{"compound": "bare β-Si3N4(0001)", "system": "surface N atom (bonded to 3 Si, and to Hf of the adsorbate; 1.7 Å below the adsorbate-free surface's top heavy atom; one of 6 alike) beside the adsorbed product of the step HfCl3* → HfCl2* + Cl* (earlier: HfCl4 dissociates at its bond to Cl), coverage 0.67 per nm²", "method": "r2SCAN on r2SCAN+rVV10 geometries", "remark": "the surface is metastable, as it has a lower form; the product may have lower forms", "Q_Bader of N (ground state) [e]": -2.27, "Bader charge on N in the core-hole state, including the charge of the hole [e]": -1.73, "peak-to-peak variation of the initial-state nitrogen 1s shift among like atoms [eV]": 0.28}
{"compound": "GaN", "system": "F–Si defect pair (F_i–Si_Ga), charge 0, atom: N with 1 Si at 1.83 Å, 3 Ga at 1.95 to 2.09 Å and 1 F at 2.30 Å, 1.8 Å from the defect", "method": "r2SCAN", "QTAIM atomic charge of N in the ground state [e]": -1.82, "Δq_Bader(N) relative to the pristine bulk [e]": -0.21}